Computed values

Task: estimate the r²SCAN result for Ag2PdY (Pmmn).
Answer: bulk modulus 100 GPa

Q: What does r²SCAN give for Y10C3Sb4 (I4/mmm)?
A: The bulk modulus is 79 GPa.

Task: estimate the r²SCAN result for Pt5Li2Si3 (Cmc2_1).
Answer: bulk modulus 152 GPa

Q: What does r2SCAN+U give for NbCu2YSr2O8 (P4/mmm)?
A: The bulk modulus is 151 GPa.

Q: What does r²SCAN give for Y7Mg3Ge8 (P21)?
A: The bulk modulus is 76 GPa.

Task: estimate the r2SCAN+rVV10 result for Ba2O5Se (P2_1/c).
Answer: bulk modulus 50 GPa

Q: What does r²SCAN give for In5CoGd (P4/mmm)?
A: The bulk modulus is 72 GPa.

Q: What does r²SCAN give for HgAg2SiSe3S (Cm)?
A: The bulk modulus is 46 GPa.